## diamond cubic Si [Fd-3m, No. 227], Fe interstitial defect adjacent to Sn at a substitutional site (Fe_{i}–Sn_{Si}), charge +1, spin 3/2, about C2v symmetry, nucleus: Si with 4 Si at 2.34 to 2.41 Å and 1 Fe at 2.77 Å, 2.77 Å from the atom with the most spin, mean of 4 alike
r²SCAN on HSE06 geometries results
remark: the isotropic part lacks core polarization
isotropic ²⁹Si hyperfine coupling a: -4.54 MHz
axial ²⁹Si hyperfine coupling b (A∥ = a + 2b): -0.40 MHz